Compound	Space group	Functional	Reflectance (450 nm) [%]	Reflectance (550 nm) [%]	Reflectance (633 nm) [%]	Reflectance (650 nm) [%]
Y6CO3N2	No. 12	r²SCAN	15	7	29	43